Computed values

## Nb5V (C2/m, #12), (010) surface, film 13.6 angstroms in thickness
r2SCAN results
mean density of states in a window of roughly ±0.2 eV centred on E_F: 1.327 states/eV per atom

## La3AuO6 (P2/m, #10)
r2SCAN results
remark: doubtful: two programs disagree under PBEsol
cell parameter along the b axis: 5.750 Å
average nearest-neighbor distance: 2.185 Å
average nearest-neighbor distance around Au (CN = 4): 2.010 Å